First-principles data

compound & case & method & remark & vertical defect-to-conduction-band transition energy, initial charge -1 [eV] \\
\hline
monoclinic HfO$_{2}$ & Ta substitutional on Hf, total magnetic moment 1 μB for q = 0 and 2 μB for q = -1 & HSE & such energies were too low in their lab check & 1.36 \\